Calculated properties

compound	case	theory	remark	result
amorphous indium gallium zinc oxide with an atomic ratio of In:Ga:Zn = 2:1:2	Ga atom (bonded to 4 O; 3.56 Å from the defect) (the higher in coupling of 2 such) at an O vacancy holding one H (charge +1; as H on metal; the missing O was bonded to 1 In and 2 Ga; nearest metals Ga at 2.1 Å, Ga at 2.4 Å, In at 2.7 Å, Zn at 3.2 Å and Zn at 3.2 Å)	r2SCAN	such values missed their lab check; a learned potential made the glass; the sign means little, as η is near 1	⁷¹Ga quadrupolar coupling constant C_Q 16.7 MHz; EFG tensor asymmetry 0.97
InGaZnO4 in a low-density amorphous state at 4.75 g/cm³	Ga atom (bonded to 4 O; 3.57 Å from the defect) at an O vacancy holding one H (charge +1; as H on metal; the missing O was bonded to 2 Ga and 1 Zn; nearest metals Ga at 1.7 Å, Ga at 1.9 Å, Zn at 2.3 Å, Ga at 3.6 Å and In at 3.8 Å)	HSE06 on r²SCAN geometries	such values missed their lab check; a learned potential made the glass; the sign means little, as η is near 1	⁷¹Ga quadrupolar coupling constant C_Q 7.1 MHz
amorphous Ga2O3	Ga atom (bonded to 5 O; 2.85 Å from the defect) at interstitial H (charge +1; as a hydroxyl; nearest metals Ga at 2.2 Å, Ga at 2.3 Å, Ga at 2.6 Å, Ga at 2.9 Å and Ga at 2.9 Å)	LAK on r²SCAN geometries	such values missed their lab check; a learned potential made the glass; includes a lasting rearrangement of the glass	⁷¹Ga quadrupolar coupling constant C_Q -6.8 MHz
amorphous indium gallium zinc oxide with an atomic ratio of In:Ga:Zn = 1:3:2	Ga atom (bonded to 5 O; to 4 O without the defect; 3.47 Å from the defect) at an O vacancy holding one H (charge -1; as H on metal; the missing O was bonded to 2 In, 1 Ga and 1 Zn; nearest metals In at 2.0 Å, In at 2.2 Å, Ga at 2.2 Å, Zn at 2.3 Å and Ga at 3.5 Å)	HSE06 on r²SCAN geometries	such values missed their lab check; a learned potential made the glass; metals trap two of the electrons, and in HSE06 such forms are almost never as stable as charge +1	⁷¹Ga quadrupolar coupling constant C_Q 4.3 MHz
amorphous indium gallium zinc oxide with an atomic ratio of In:Ga:Zn = 1:1:4	Ga atom (bonded to 4 O; 3.51 Å from the defect) at interstitial H (charge +1; as a hydroxyl; nearest metals Zn at 2.3 Å, Ga at 2.4 Å, Ga at 2.7 Å, Zn at 2.8 Å and Zn at 3.2 Å)	HSE06 on r²SCAN geometries	such values missed their lab check; a learned potential made the glass; includes a lasting rearrangement of the glass	⁷¹Ga quadrupolar coupling constant C_Q -14.2 MHz
amorphous indium gallium zinc oxide with an atomic ratio of In:Ga:Zn = 1:1:2	Ga atom (bonded to 4 O; 3.22 Å from the defect) at an O vacancy (charge 0; the missing O was bonded to 2 Ga and 1 Zn; nearest metals Ga at 1.5 Å, Ga at 1.8 Å, Ga at 3.2 Å, Zn at 3.3 Å and Zn at 3.4 Å)	HSE06 on r²SCAN geometries	such values missed their lab check; a learned potential made the glass; includes a lasting rearrangement of the glass; the sign means little, as η is near 1	⁷¹Ga quadrupolar coupling constant C_Q 14.8 MHz
amorphous indium gallium zinc oxide with an atomic ratio of In:Ga:Zn = 2:2:1	Ga atom (bonded to 5 O; 3.87 Å from the defect) at interstitial H (charge -1; as H on metal; nearest metals Zn at 1.6 Å, In at 1.9 Å, In at 3.0 Å, Zn at 3.3 Å and Zn at 3.3 Å)	HSE06 on r²SCAN geometries	such values missed their lab check; a learned potential made the glass; usually not the lowest form at this charge; includes a lasting rearrangement of the glass	⁷¹Ga quadrupolar coupling constant C_Q 27.9 MHz
amorphous indium gallium zinc oxide with an atomic ratio of In:Ga:Zn = 3:1:1	Ga atom (bonded to 4 O; 3.59 Å from the defect) at an O vacancy (charge 0; the missing O was bonded to 3 In; nearest metals In at 1.7 Å, In at 1.8 Å, In at 2.2 Å, In at 3.2 Å and Ga at 3.6 Å)	HSE06 on r²SCAN geometries	such values missed their lab check; a learned potential made the glass	⁷¹Ga quadrupolar coupling constant C_Q -18.6 MHz
amorphous GaZnO_x (Ga/Zn = 1/1)	Ga atom (bonded to 4 O; 3.73 Å from the defect) at an O vacancy holding one H (charge -1; as H on metal; the missing O was bonded to 2 Ga and 1 Zn; nearest metals Ga at 1.9 Å, Zn at 1.9 Å, Ga at 2.4 Å, Zn at 3.2 Å and Ga at 3.3 Å)	LAK on r²SCAN geometries	such values missed their lab check; a learned potential made the glass; metals trap two of the electrons, and in HSE06 such forms are almost never as stable as charge +1	⁷¹Ga quadrupolar coupling constant C_Q 15.4 MHz
amorphous InGaO_x (In/Ga = 1/1)	Ga atom (bonded to 4 O; 3.47 Å from the defect) at an O vacancy (charge +2; the missing O was bonded to 2 In and 1 Ga; nearest metals In at 2.2 Å, In at 2.2 Å, Ga at 2.3 Å, Ga at 3.5 Å and Ga at 3.5 Å)	LAK on r²SCAN geometries	such values missed their lab check; a learned potential made the glass	⁷¹Ga quadrupolar coupling constant C_Q 10.2 MHz
amorphous indium gallium zinc oxide with an atomic ratio of In:Ga:Zn = 2:1:1	Ga atom (bonded to 4 O; 3.37 Å from the defect) at an O vacancy holding one H (charge +1; as H on metal; the missing O was bonded to 1 Ga and 2 Zn; nearest metals Ga at 1.9 Å, Zn at 2.0 Å, Zn at 2.8 Å, Zn at 3.0 Å and Zn at 3.3 Å)	LAK on r²SCAN geometries	such values missed their lab check; a learned potential made the glass	⁷¹Ga quadrupolar coupling constant C_Q 10.3 MHz
amorphous indium gallium zinc oxide with an atomic ratio of In:Ga:Zn = 4:2:3	Ga atom (bonded to 5 O at 1.86 to 2.13 Å), non-defective cell, melt-quench realization 6	HSE06 on r²SCAN geometries	such values missed their lab check; a learned potential made the glass	⁷¹Ga quadrupolar coupling constant C_Q -19.4 MHz
amorphous InGaO_x (In/Ga = 3/1)	Ga atom (bonded to 4 O; 3.57 Å from the defect) at an O vacancy (charge +2; the missing O was bonded to 2 In and 1 Ga; nearest metals In at 2.4 Å, In at 2.5 Å, Ga at 3.0 Å, In at 3.2 Å and Ga at 3.4 Å)	HSE06 on r²SCAN geometries	such values missed their lab check; a learned potential made the glass	⁷¹Ga quadrupolar coupling constant C_Q 14.9 MHz